r2SCAN ΔSCF on r2SCAN+rVV10 geometries gives an N atom (in N2, which has no bond to the surface; bonded to N; one of 2 alike) of reacted N2O (split into N2 (with no bond to the surface) and O (on Si)) on Si0.5Ge0.5(100)-(2×1), with one H on each dimer atom (coverage 0.82 per nm²) (remark: not checked against measurements; one random arrangement of the alloy; other products may be lower; less sure, as electrons probably drifted into a level that the hole pulls down; a charge-transfer final state, so the main line may lie higher) a N 1s core-level shift with respect to N bound to another N in gaseous N2O of -2.73 eV and a final-state term of the N 1s CLS (ref. N bound to N in gas-phase N2O) of -2.83 eV.